We ran r²SCAN+rVV10 on the band of the C-C stretch of CH2 bonded to two C (mixed with the skeletal bend at CH2 bonded to two C; C-C stretch of CH2 bonded to C and N; one mode per cell) at the reacting site after the step O-H* + SiMe3(NC4H8) → O-SiMe2(NC4H8)* + CH4 on α-cristobalite SiO2(101) with 4.9 single silanols per nm² (1.6 nm² cell) (remark: not checked against measurements; the product may have lower forms) and found that its IR band intensity per simulation cell (electric field along the surface normal) is 0.0 km/mol.